DFT results

Task: estimate the r2SCAN ΔSCF on HSE06 geometries result for an Al atom (bonded to 4 O at 1.74 to 1.81 Å; 2.8 Å from the defect's centre; 1.7 Å into the amorphous Al2O3 from the interface) at an O vacancy (charge 0; 0.9 Å into the amorphous Al2O3 from the interface) in a stack of non-crystalline ZrO2 layer over a non-crystalline Al2O3 underlayer (remark: atoms' shifts narrowly missed their lab check; one small model of the interface; includes a wider rearrangement of the stack; the frozen core made Al's shifts 12% off in test molecules).
Answer: Al 2p BE shift (reference: mean peak position inside the amorphous Al2O3, defect absent) 0.13 eV

Task: estimate the r2SCAN ΔSCF result for the complex formed by an interstitial H atom and an As vacancy (H_i–V_As) in AlAs (charge 0, atom: Al with 1 H at 1.84 Å and 3 As at 2.43 to 2.53 Å, 1.8 Å from the defect) (remark: such values missed their lab check, which had only other elements; one k-point can split like atoms by about 0.3 eV).
Answer: Al 2p binding energy shift with respect to the pristine bulk 0.53 eV, initial-state term of ΔEB(Al 2p) (defective minus perfect crystal) 0.57 eV and screening contribution to the Al 2p binding-energy shift with respect to the pristine crystal -0.04 eV

Task: estimate the PBEsol ΔSCF on r2SCAN geometries result for the complex formed by Hf-site Lu and Hf-site Al (LuHf–AlHf) in monoclinic HfO2 (charge -2, atom: Al with 6 O at 1.86 to 2.11 Å, part of the defect) (remark: such values missed their lab check, which had only other elements).
Answer: Al 2p core-level shift with respect to Al_Hf in the -1 charge state -0.35 eV

Task: estimate the r2SCAN ΔSCF result for the complex formed by Hf-site Ti and Hf-site Al (TiHf–AlHf) in HfZrO4 (Pc, monoclinic) (polar orthorhombic phase, Hf and Zr in alternate (001) planes, charge -1, atom: Al with 6 O at 1.89 to 2.15 Å, part of the defect) (remark: such values missed their lab check, which had only other elements).
Answer: Al 2p core-level shift with respect to Al_Hf in the -1 charge state -0.12 eV, initial-state contribution to the Al 2p core-level shift relative to substitutional Al on the Hf site in charge state -1 -0.13 eV and final-state contribution to the Al 2p core-level shift relative to Al on the Hf site in charge state -1 0.01 eV

Q: What does HSE06 ΔSCF on r2SCAN geometries give for the complex formed by Al-site Ca and O-site C (CaAl–CO) in α-Al2O3 (R-3c, rhombohedral) (charge +1, atom: Al with 3 O at 1.72 to 1.75 Å and 1 C at 1.93 Å, 1.9 Å from the defect) (remark: such values missed their lab check, which had only other elements)?
A: The Al 2p binding energy shift with respect to the pristine bulk is -0.37 eV.

Task: estimate the r2SCAN ΔSCF result for an Al atom (bonded to 8 Ti at 2.65 to 2.81 Å and 1 Y at 3.41 Å; bonded to the added Y; 0.3 Å into the electrode from the electrode's outer plane) at Y on Hf's site (2.9 Å into the monoclinic HfO2(001) from the electrode's outer plane) in a stack of monoclinic HfO2(001) sandwiched between Ti3AlC(001) electrodes (remark: atoms' shifts narrowly missed their lab check; one small model of the interface; the stack's own moments are left out; the frozen core made Al's shifts 12% off in test molecules).
Answer: Al 2p XPS chemical shift from the mean line of the electrode interior in the defect-free stack -0.59 eV

Task: estimate the r2SCAN ΔSCF on HSE06 geometries result for an Al atom (bonded to 5 O at 1.80 to 2.00 Å; bonded to the added O; 3.5 Å into the amorphous Al2O3 from the interface) at interstitial O (charge -2; 1.8 Å into the amorphous Al2O3 from the interface) in a stack of non-crystalline Al2O3 layer over a non-crystalline InGaZnO4 underlayer (remark: atoms' shifts narrowly missed their lab check; one small model of the interface; includes a wider rearrangement of the stack; atoms move off their sites; the frozen core made Al's shifts 12% off in test molecules).
Answer: ΔBE (Al 2p, same atom, with defect minus without) -0.19 eV